First-principles data

compound & symmetry & system & expt. & functional & result \\
\hline
Cu2PH & P-6m2 & under 6 GPa & - & PBEsol & calculated energy band gap 0.00 eV \\
TaNb2N3 & R32 & -3% biaxial strain in the (0001) plane & - & PBEsol & calculated energy band gap 0.00 eV \\
trigonal Te & P3_121 & +2% biaxial strain parallel to (0001) & unstrained Te (P3121): hole mass = 0.19 m_e (density-of-states) & PBE & reciprocal of the direction-averaged inverse hole effective mass 0.167 m_e; strain energy 1.709 meV/atom; mean in-plane stress (negative in compression) 0.393 GPa \\
NiPtGeSi & Pm & uniaxially strained by +1.5% along [010], zero transverse strain & - & PBE & DOS within ~0.2 eV of E_F 0.332 states/eV per atom; strain energy 1.630 meV/atom; tension-positive uniaxial stress 2.576 GPa \\